Q: What does HSEsol give for Y₃SbO₆ (R3, #146)?
A: The magnetic moment is 0.00 μB/atom.

Task: estimate the r2SCAN meta-GGA result for HfMoN₂ (Pnma, #62).
Answer: shear modulus 174 GPa and Young's modulus 439 GPa

Task: estimate the r2SCAN meta-GGA result for the (110) surface plane of TiCoPt (I4mm, #107).
Answer: surface energy 1.87 J/m2

Q: What does HSEsol give for AgInTeSe (I2₁2₁2₁, #24)?
A: The calculated band gap is 0.89 eV.